Simulation summary

* Cl2HfSe2 (space group C2/m): the study of doping limits (r²SCAN+rVV10, against HSE06's band edges) p-type doping limit relative to the valence band maximum -0.67 eV, n-type doping limit (E_CBM − E_F) -0.02 eV
* ordered Hg0.75Zn0.25Te (space group I-42m): the study of doping limits (r²SCAN+rVV10, against HSE06's band edges) p-type doping limit relative to the valence band maximum -0.44 eV, n-type doping limit (E_CBM − E_F) -0.31 eV
* InGa3Sb2As2 (space group C2): the study of doping limits (r²SCAN+rVV10, against HSE06's band edges) p-type doping limit relative to the valence band maximum -0.78 eV, n-type doping limit (E_CBM − E_F) -0.46 eV
* majindeite (Mg2Mo3O8): the study of doping limits (r²SCAN, against HSE06's band edges) p-type doping limit relative to the valence band maximum 0.56 eV, n-type doping limit (E_CBM − E_F) -0.31 eV
* Na4P2Se6 (space group C2/m): the study of doping limits (r²SCAN+rVV10, against HSE06's band edges) p-type doping limit relative to the valence band maximum 0.73 eV
* HgSO4 (space group Pmn21): the study of doping limits (r²SCAN, against HSE06's band edges) p-type doping limit relative to the valence band maximum 0.85 eV, n-type doping limit (E_CBM − E_F) 0.39 eV
* AlGeTe (space group R-3m): the study of doping limits (r²SCAN+rVV10, against HSE06's band edges) p-type doping limit relative to the valence band maximum -0.65 eV
* B7C2N7 (space group Cm): the study of doping limits (r²SCAN+rVV10, against HSE06's band edges) p-type doping limit relative to the valence band maximum -1.09 eV, n-type doping limit (E_CBM − E_F) -0.46 eV, larger of the n-type and p-type doping limits -0.46 eV
* OsSSe (space group P213): the study of doping limits (r²SCAN, against HSE06's band edges) p-type doping limit relative to the valence band maximum -0.34 eV, n-type doping limit (E_CBM − E_F) -1.51 eV
* ordered In0.5Ga0.25Al0.25As (space group I-4): the study of doping limits (r²SCAN, against HSE06's band edges) p-type doping limit relative to the valence band maximum -0.43 eV, n-type doping limit (E_CBM − E_F) -0.68 eV
* ordered Ba0.5Sr0.5O (space group R-3m): the study of doping limits (r²SCAN, against HSE06's band edges) p-type doping limit relative to the valence band maximum 0.43 eV, n-type doping limit (E_CBM − E_F) -0.29 eV
* AgO (space group P21/c): the study of doping limits (r²SCAN, against HSE06's band edges) p-type doping limit relative to the valence band maximum -0.21 eV
* Ba2O6SnZr (space group P4/mmm): the study of doping limits (r²SCAN, against HSE06's band edges) p-type doping limit relative to the valence band maximum 0.81 eV, n-type doping limit (E_CBM − E_F) -0.63 eV
* Cd2O12PdPtSm4 (space group P-1): the study of doping limits (r²SCAN, against HSE06's band edges) p-type doping limit relative to the valence band maximum 0.72 eV, n-type doping limit (E_CBM − E_F) 1.02 eV, lower of the n-type and p-type doping limits 0.72 eV
* yttrium disulfide (space group P21/c): the study of doping limits (r²SCAN, against HSE06's band edges) p-type doping limit relative to the valence band maximum -0.17 eV, n-type doping limit (E_CBM − E_F) 0.12 eV
* Cu3Sc2AlO6 (space group P-3m1): the study of doping limits (r²SCAN, against HSE06's band edges) p-type doping limit relative to the valence band maximum -0.69 eV, n-type doping limit (E_CBM − E_F) 2.82 eV
* orthorhombic barium metaniobate (space group C2221): the study of doping limits (r²SCAN, against HSE06's band edges) p-type doping limit relative to the valence band maximum 2.24 eV
* AgAlTe4Zn2 (space group I-42m): the study of doping limits (r²SCAN, against HSE06's band edges) p-type doping limit relative to the valence band maximum 0.24 eV, n-type doping limit (E_CBM − E_F) 0.78 eV, lower of the n-type and p-type doping limits 0.24 eV
* BeNaP (space group P63/mmc): the study of doping limits (r²SCAN+rVV10, against HSE06's band edges) p-type doping limit relative to the valence band maximum -0.38 eV, n-type doping limit (E_CBM − E_F) -0.60 eV
* NaTh2P3 (space group Immm): the study of doping limits (r²SCAN, against HSE06's band edges) p-type doping limit relative to the valence band maximum 0.70 eV, n-type doping limit (E_CBM − E_F) -0.83 eV
* Bi2O4Pb (space group C2/m): the study of doping limits (r²SCAN+rVV10, against HSE06's band edges) p-type doping limit relative to the valence band maximum 1.60 eV
* Ga10Se13 (space group R3): the study of doping limits (r²SCAN+rVV10, against HSE06's band edges) p-type doping limit relative to the valence band maximum 0.75 eV
* lanthanum sesquiselenide (space group Pnma): the study of doping limits (r²SCAN+rVV10, against HSE06's band edges) p-type doping limit relative to the valence band maximum -0.12 eV, n-type doping limit (E_CBM − E_F) -1.54 eV
* Cu3InO6Sc2 (space group P63/mcm): the study of doping limits (r²SCAN, against HSE06's band edges) p-type doping limit relative to the valence band maximum -0.35 eV, n-type doping limit (E_CBM − E_F) 1.65 eV